DFT results

## Ba₅Al₅Pb (P6̄m2, No. 187), cell and coordinates from the r²SCAN meta-GGA
r2SCAN + Boltzmann transport with a constant mean free path results
remark: not checked against measurements
transverse Lorentz-force magnetoresistance Δρ/ρ (mean over three axes, B × MFP = 100 T nm): 1.3 %
transverse Lorentz-force magnetoresistance Δρ/ρ (mean over three axes, B × MFP = 1000 T nm): 31 %
relative resistivity change from orbital motion in a longitudinal magnetic field, averaged over three axes at Bℓ = 100 T nm: 0.29 %
relative resistivity change from orbital motion in a longitudinal magnetic field, averaged over three axes at Bℓ = 1000 T nm: 4.2 %

## zinc monoxide (ZnO) (P6₃mc, No. 186), deformation-type intrinsic stacking fault (I2) on (0001), p = 2×10²⁰ cm⁻³
PBEsol on r2SCAN geometries results
remark: not checked against measurements
fault energy per unit area: 53.2 mJ/m²

## interstitial O at the (112)[1-10] symmetric tilt grain boundary in C11b MoSi2, 1.22 at/nm² of solute
DFT-PBEsol results
remark: not checked against measurements
segregation energy from the same sort of site in bulk MoSi₂ (negative if bound) at the most stable site: -1.56 eV

## t-ZrO₂ (001) slab in vacuum (P42/nmc, 8 cation layers), orientation given in the axes of a 3.6 × 3.6 × 5.2 Å cell, both faces clean
r2SCAN+rVV10 results
remark: not checked against measurements; the k-mesh can miss a band edge
E_vac − E_VBM averaged over both surfaces: 7.60 eV
electron affinity averaged over both surfaces: 3.69 eV
theoretical bandgap (counting any surface states): 3.9 eV

## bare Ge(100), with buckled dimers (p(2×2)), surface Ge atom (bonded to 3 Ge, and to In of the adsorbate; 0.3 Å below the adsorbate-free surface's top heavy atom) beside reacted InMe3 (split into C2H6In (on Ge) and CH3 (on Ge)), coverage 0.78 per nm²
r2SCAN on r2SCAN+rVV10 geometries results
remark: other products may be lower
atoms-in-molecules (AIM) charge on Ge in the ground state: -0.15 e
q_Bader(Ge) with the core hole (hole charge included): -0.46 e

## gas-phase dissociation La(iPrCp)3⁻ (rearranged) → La(iPrCp)2⁻ + iPrCp
ωB97M-V//ωB97X-D3(BJ) results
remark: not checked against measurements; a ground state's spin is unsure; spin-contaminated
E_diss at 0 K: 4.36 eV

## HfO₂(1̄11) (monoclinic, hydroxylated, 2.3 terminal OH nm⁻² + 2.3 bridging OH nm⁻²), surface Hf atom (bonded to 7 O, and to Cl of the adsorbate; 2.0 Å below the adsorbate-free surface's top heavy atom) beside intact adsorbed Si2Cl6, coverage = 0.76/nm2
PBEsol ΔSCF on r2SCAN+rVV10 geometries results
remark: its lab check passed, but had no case like this; partly dissociated, with a bond stretched by over 18%; at best metastable, as a reacted form is lower; less sure for a transition metal in a compound
Hf 4f7/2 relative binding energy (substrate line set to zero): 0.20 eV

## aqueous binding of C₂O₄²⁻ to [Sn(H₂O)₅]²⁺ yielding [Sn(C₂O₄)(H₂O)₂] + 3 H₂O, ligand, in any protonation state: oxalate
ωB97M-V/C-PCM//B3LYP-D4 with no outer waters results
remark: the same calculation in ωB97M-V/SMD missed its lab check
log10 K_assoc at T = 25 °C: 29.7

## alpha-quartz SiO2 (P3221), Cu on Si's site, net spin 4 μB at charge +1 and 3 μB at charge 0
DFT-HSE06 results
remark: the same atoms are lower as another defect
(+/0) thermodynamic transition level above the valence band edge: 0.68 eV
donor ionization energy (+/0): 7.15 eV

## (CH₃)₃CNH₂ on NH-precovered Rh(111) (7.9 NH/nm²), 1.01 nm² surface supercell
rev-vdW-DF2 results
net adsorbate charge (Bader partitioning of the electron density): 0.02 e
change in work function due to adsorption: -0.46 eV
largest harmonic frequency of the adsorbed species: 3431 cm⁻¹

## non-crystalline In–Ga–Zn oxide with [In]:[Ga]:[Zn] = 2:1:2, In atom (neighbours O at 2.18, 2.28, 2.34, 2.39, 2.40 and 2.46 Å; H at 1.90 Å; nearest metal Ga at 3.04 Å; 1.9 Å from the defect) at interstitial H (charge -1; as H on metal; nearest metals In at 1.9 Å, In at 2.0 Å, Zn at 3.1 Å, Zn at 3.2 Å and In at 3.3 Å)
LAK on r2SCAN geometries results
remark: such values missed their lab check, which had only other elements; a learned potential made the glass; the structure isn't a minimum in HSE06; usually not the lowest form at this charge
quadrupole coupling constant C_Q of ¹¹⁵In: 156 MHz
electric field gradient asymmetry parameter: 0.67

## dissociation of SiHOC(CH₃)(CHC(CH₃)(O))* into acac* and SiH* on Si-terminated CoSi₂(111), acac: acetylacetonate
RPBE//rev-vdW-DF2 results
remark: not checked against measurements
reaction energy with each species adsorbed separately: -0.19 eV